hybrid DFT (HSE06) gives As2 Pt1 Rb5 (P63/mmc) a theoretical bandgap energy of 0.00 eV.